BLYP+D3 run on BiSb5Se9 (space group P31m) (remark: doubtful: it includes the strain energy of another functional's geometry) finished: heat of formation = -0.26 eV atom⁻¹
DFT (PBEsol) run on Al3AuY3Si2 (space group P-62m) finished: heat of formation = -0.76 eV atom⁻¹
HSE06 hybrid DFT run on Rh2AgSc3Ge3 (space group Amm2) finished: heat of formation = -0.96 eV atom⁻¹
rev-vdW-DF2 run on Ag2Au4La (space group I4/mmm) (remark: doubtful: it includes the strain energy of another functional's geometry) finished: heat of formation = -0.45 eV atom⁻¹
BEEF-vdW run on CaAuAs (space group P-6m2) (remark: doubtful: it includes the strain energy of another functional's geometry) finished: heat of formation = -0.78 eV atom⁻¹
HSE06 hybrid DFT run on MoTaSi (space group Ima2) (remark: doubtful: it includes the strain energy of another functional's geometry) finished: heat of formation = -0.51 eV atom⁻¹
r2SCAN meta-GGA run on CdSn5Se6 (space group C2/m) finished: heat of formation = -0.44 eV atom⁻¹
rVV10 run on BiNiZr (space group Cmcm), 2D slab, 1-layer slab finished: heat of formation = -0.29 eV atom⁻¹